First-principles data

formula  system  functional  remark  result
amorphous SiO<sub>2</sub> with 4.1×10¹⁴ OH/cm²  reaction O-H* + MoO2Cl2 → O-MoO2Cl* + HCl at a full inhibitor layer of butylphosphonic acid (bound by BuPO3H2 + OH* → PC4H10O3* + H2O; 3.4 per nm²), surface cell area 1.45 nm², p = 10 Pa  transition-state theory on optB88-vdW//r2SCAN+rVV10  not checked against measurements; an unconfirmed saddle; one patch of a glass that a learned potential made; the slab has a lower form; with estimated vibrations  log10(k/s⁻¹) from the adsorbed state at 400 °C -2.3
clean W(110)  reaction [C2H5S]* + Hf(NMe2)4 → NMe2* + [C2H5S]Hf(NMe2)3 (Hf(NMe2)4 = tetrakis(dimethylamido)hafnium) at a full inhibitor layer of ethanethiol (bound by EtSH → C2H5S* + ½ H2; 6.1 per nm²), surface cell area 1.48 nm², p = 10 Pa  transition-state theory on optB88-vdW//r2SCAN+rVV10  not checked against measurements; from a constrained structure, not a true saddle; with estimated vibrations  log10(k/s⁻¹) from the adsorbed state at 250 °C -42.0
amorphous HfO<sub>2</sub> with 6.7×10¹⁴ OH/cm²  reaction O-H* + HfCl4 → O-HfCl3* + HCl at a full inhibitor layer of HCOOH (bound by HCOOH + OH* → CHO2* + H2O; 6.7 per nm²), less one molecule per cell,, surface cell area 1.19 nm², p = 10 Pa  transition-state theory on HSE06-D3(BJ)//r2SCAN+rVV10  not checked against measurements; from a constrained structure, not a true saddle; one patch of a glass that a learned potential made; with estimated vibrations  log10(k/s⁻¹) from the adsorbed state at 250 °C -10.3
amorphous Al2O3 with 7.2 OH per nm²  reaction Mo(CO)6 → Mo(CO)5* + CO at a full inhibitor layer of ethanol (bound by EtOH + OH* → C2H5O* + H2O; 5.4 per nm²), 1.11 nm² cell, gas at 10 Pa  transition-state theory on rev-vdW-DF2//r2SCAN+rVV10  not checked against measurements; a higher saddle may lie on the way; a surface atom is drawn up, over an unknown barrier; an unconfirmed saddle; one patch of a glass that a learned potential made; the slab has a lower form; with estimated vibrations  log10(k/s⁻¹) from the adsorbed state at 250 °C -16.2
amorphous Si<sub>3</sub>N<sub>4</sub> with surface densities of 4.3 NH<sub>2</sub> and 4.3 NH per nm²  reaction N-H* + AsH3 → N-AsH2* + H2, surface cell area 1.16 nm², p = 10 Pa  transition-state theory on ωB97M-V//r2SCAN+rVV10  r2SCAN+rVV10 missed its lab check on sticking probabilities; its edge-sharing tetrahedra may be unusually reactive; one patch of a glass that a learned potential made; the saddle covers only part of the step; the slab has a lower form  log10(k/s⁻¹) from the adsorbed state at 250 °C -12.3